DFT results

Calculations on NaLaVO4 (No. 129) with PET-OMat-S (machine-learned potential) (remark: not the ground state; without LO-TO splitting) yield a top optical phonon of 888 cm⁻¹. With HISS, we obtain for LaAgN (No. 129) (remark: without LO-TO splitting) a top optical phonon of 438 cm⁻¹. Calculations on SrCdO2 (Pnma) (on the lattice of SrZnO2) with r2SCAN meta-GGA (remark: without LO-TO splitting) yield a top optical phonon of 611 cm⁻¹. With DFT (PBEsol), we obtain for In4AsSb3 (No. 25) (-2% equibiaxial strain in (001)) (remark: without LO-TO splitting) a top optical phonon of 207 cm⁻¹.